{"formula": "trigonal CoB4O6F2", "sg": "#147", "xc": "r²SCAN+U+rVV10", "calculated band-gap energy [eV]": 3.96}
{"formula": "ScF3", "sg": "Pm-3m", "xc": "DFT-HSE06", "calculated band-gap energy [eV]": 8.80}
{"formula": "orthorhombic Ti2Ni4P3", "sg": "#38", "xc": "r²SCAN+rVV10", "calculated band-gap energy [eV]": 0.00}
{"formula": "triclinic NiFe2SiO6", "sg": "#2", "xc": "DFT-HSE06", "calculated band-gap energy [eV]": 3.48}
{"formula": "trigonal Tl2SiTeO6", "sg": "#163", "xc": "r²SCAN+rVV10", "calculated band-gap energy [eV]": 2.39}
{"formula": "orthorhombic Nb5B3", "sg": "#62", "xc": "DFT-r2SCAN", "calculated band-gap energy [eV]": 0.00}
{"formula": "hexagonal KBa2BiFe4O10", "sg": "#186", "xc": "DFT-HSE06", "calculated band-gap energy [eV]": 3.73}
{"formula": "YZr2Te3", "sg": "P-6m2", "xc": "r²SCAN+rVV10", "calculated band-gap energy [eV]": 0.00}
{"formula": "Bi4As2S3", "sg": "C2/m", "xc": "HSE06+D3", "calculated band-gap energy [eV]": 0.18}
{"formula": "tetragonal PdHg2", "sg": "#123", "xc": "r²SCAN+rVV10", "calculated band-gap energy [eV]": 0.00}
{"formula": "BaZnW2Te6", "sg": "Cmcm", "xc": "DFT-r2SCAN", "calculated band-gap energy [eV]": 0.00}
{"formula": "monoclinic NH4CrI3", "sg": "#9", "xc": "DFT-HSE06", "calculated band-gap energy [eV]": 2.43}
{"formula": "monoclinic Li2Zn3P2H2", "sg": "#4", "xc": "DFT-r2SCAN", "calculated band-gap energy [eV]": 0.99}
{"formula": "NaCaAs", "sg": "P-62m", "xc": "DFT-r2SCAN", "calculated band-gap energy [eV]": 1.50}
{"formula": "monoclinic K8Ag2MoS8", "sg": "#9", "xc": "DFT-HSE06", "calculated band-gap energy [eV]": 1.57}
{"formula": "tetragonal Cs2PtI2Cl4", "sg": "#139", "xc": "r²SCAN+rVV10", "calculated band-gap energy [eV]": 0.31}